| Crystal | Case | Functional | Remark | ¹⁴N isotropic hyperfine coupling constant [MHz] | Axial part b of the ¹⁴N hyperfine interaction (A∥ = a$_{iso}$ + 2b) [MHz] | e²Qq/h (¹⁴N) [MHz] | Quadrupole asymmetry parameter | Atomic spin population (Voronoi partitioning) [electrons] | s-projected spin magnetization within the atom's PAW sphere [electrons] |
|---|---|---|---|---|---|---|---|---|---|
| beta-Si$_{3}$N$_{4}$ | boron–vacancy complex (B$_\text{Si}$–V$_\text{N}$), charge -1, spin 1/2, on the N site with 3 Si at a mean 1.73 Å, about Cs symmetry, nucleus: N with 3 Si at 1.71 to 1.78 Å, 1.78 Å from the atom with the most spin | HSE06 | this charge is never the stable one | 17.1 | 1.03 | -2.32 | 0.18 | 0.024 | 0.005 |